With DFT-PBEsol, we obtain for As2BiCd4K4Sb in I4mm, No. 107 (remark: doubtful: the gap is so narrow that the bands may be crossed or inverted) a calculated smallest direct gap of 0.015 eV.
With r2SCAN+SOC, we obtain for N3TiY2 in Cmmm, No. 65 a density of states within about 0.4 eV of the Fermi level of 0.286 states/eV per atom.
With WC, we obtain for CdZn2SeTe2 in P3m1 (+0.75% uniaxial strain along [11-20]) a volume of 27.9 Å³ per atom.
With DFT (r2SCAN), we obtain for Cl6CrRbV in P-31c, No. 163 (+1% isotropic strain within the (0001) plane) a volume of 28.3 Å³ per atom.
With SevenNet-0 (machine-learned potential), we obtain for CoFe2Ni in P4/mmm, No. 123 (constrained to the Fe2NiPt lattice) a shear modulus (Hill average) of 20.49 GPa, a Young's modulus (Hill average) of 57.76 GPa, an elastic constant C11 of 109.9 GPa, an elastic constant C12 of 107.2 GPa, an elastic constant C13 of 92.90 GPa and an elastic constant C33 of 155.4 GPa.
With rVV10, we obtain for C14H14B2N2O12Pt in P-1, No. 2 (external pressure of 3 GPa) a lowest optical phonon at the zone centre (negative if imaginary) of 43.33 cm⁻¹.
Calculations on AgSe in I4/m, No. 87 with vdW-DF-cx yield a density of states within about 0.2 eV of the Fermi level of 0.342 states/eV per atom.
Calculations on Ti5V in Amm2, No. 38 with vdW-DF2 yield a density of states within about 0.2 eV of the Fermi level of 1.323 states/eV per atom.
With hybrid DFT (HSE06), we obtain for BiCaPSr2 in P4/mmm, No. 123 a calculated band gap of 0.31 eV.
Calculations on NdIrInGa4 in P4/mmm with DFT-PBEsol yield a net magnetic moment of 0.47 μB per atom.
With hybrid DFT (HSE06), we obtain for Cs2TeCl4I2 in I4/m a volume of 39.0 Å³ per atom.
Calculations on Cu2MgMnN in P4/mmm, No. 123 with TPSS yield a density of states within about 0.4 eV of the Fermi level of 0.361 states/eV per atom and a largest spin moment on one atom of 2.616 μB.
Calculations on Ge2O8TaY in I-4m2, No. 119 with CHGNet 0.3.0 (machine-learned potential) yield a volume of 12.3 Å³ per atom.
Calculations on Al2Co8MoTa in P3m1, No. 156 with hybrid DFT (HSE06) yield a net magnetic moment of 1.40 μB per atom.
Calculations on BC3Ga4V8 in R3m, No. 160 (+1.6% isotropic strain within the (0001) plane) with revTPSS yield a density of states within about 0.4 eV of the Fermi level of 0.551 states/eV per atom.
With PET-OMAD-S (machine-learned potential), we obtain for Li3Pd2PtSi3Y3 in Cm, No. 8 (Imm2 ordering) a volume of 16.4 Å³ per atom.
With WC, we obtain for Cl6InNa3 in R-3, No. 148 (remark: without LO-TO splitting) a highest zone-center phonon frequency of 267 cm⁻¹.
Calculations on TiZrV2Se8 in P2/m (at 1 GPa) with PBEsol+DMFT yield a largest lasting moment of a d shell in the paramagnet of 0.907 μB, a largest instantaneous moment of a d shell of 1.991 μB and a mass enhancement of the quasiparticles of 1.813.
With DFT (r2SCAN), we obtain for CdAl2C in P63/mmc a formation energy of -0.01 eV per atom.
With hybrid DFT (HSE06), we obtain for F6HgMgRb2 in Fm-3m, No. 225 a calculated smallest direct gap of 4.943 eV.
With HISS, we obtain for Cu2MnSnS4 in Fmm2 a volume of 20.7 Å³ per atom.
With DFT-PBEsol, we obtain for CuPtW6 in P4/mmm, No. 123 a volume of 15.0 Å³ per atom.
Calculations on V4IrNi3 in R-3m with DFT (r2SCAN) (remark: doubtful) yield a density of states within about 0.2 eV of the Fermi level of 0.836 states/eV per atom, a spin polarisation near the Fermi level of -22.36 % and a largest spin moment on one atom of 1.401 μB.
Calculations on GeILaZn in R-3m, No. 166 (+1.2% isotropic strain within the (0001) plane) with r2SCAN+D3(BJ) yield a volume of 29.5 Å³ per atom.